Calculated properties

r²SCAN run on one additional N atom incorporated in an amorphous Ti35Si22N43 matrix, in one cell, at the highest saddle of the easiest endless path, with nearby atoms Si 1.74, Ti 2.12, Ti 2.19, Ti 2.26, Ti 2.46 Å away (remark: a learned potential made the glass) finished: N net atomic charge (Bader partitioning) = -1.89 e, approximate V̄_N per atom = 2.5 Å^3, largest shift in a host atom's position (one nitrogen atom) = 0.62 angstrom
PBEsol on r²SCAN geometries run on NiSi2 (Fm-3m), Fe on Si's site, rich limits set by the pure elements or spontaneous vacancies, ignoring other compounds (remark: not checked against measurements) finished: dissolution energy of Fe from bulk Fe (Ni-rich) = -0.38 eV, dissolution energy of Fe from bulk Fe (Si-rich) = 0.30 eV